Simulation summary

Within hybrid DFT (HSE06), C10H12CuN8O [No. 2] is found to have a largest unsigned sphere-projected magnetic moment among copper sites of 0.69 μ_B.

In experiments on MnAl2O4 (spinel, Fd-3m), the ordered moment is 3.58 μB (for Mn, 4.2 K, tetrahedral site, inversion 0.042, not corrected for inversion, neutron diffraction). Within hybrid DFT (HSE06), manganese aluminate (MnAl2O4) [No. 74] is found to have a largest unsigned sphere-projected magnetic moment among manganese sites of 4.15 μ_B.